DFT results

A C atom (bonded to H and 2 C, and to Si of the surface) of intact adsorbed RuCp2 on uncovered (100) face of Si0.5Ge0.5, reconstructed into asymmetric dimers with primitive (2×2) periodicity (surface coverage 0.82 nm⁻²) was studied in r²SCAN on r²SCAN+rVV10 geometries (remark: one random arrangement of the alloy; partly dissociated, with a bond stretched by over 18%), where its Bader charge on C in the ground state equals -0.55 e, its Bader charge on core-ionised C, counting the hole's positive charge equals -1.25 e and its Bader electron gain ΔN of the adsorbate in response to core ionization (overestimates the transferred charge) equals 0.43.
Within r²SCAN on r²SCAN+rVV10 geometries, a C atom (in C5H14OSbSiTe; bonded to 3 H and C) of the adsorbed product of the step O-Sb(OEt)2* + Te(SiMe3)2 → O-Sb(OEt)(Te(SiMe3))* + SiMe3(OEt) (earlier: Sb(OEt)3 binds at O-H and loses OEt as EtOH) on α-cristobalite SiO2(101) surface with 4.9 single silanol groups per nm² (surface coverage 0.61 nm⁻²) (remark: the product may have lower forms) is found to have a Bader charge on C in the ground state of 0.07 e.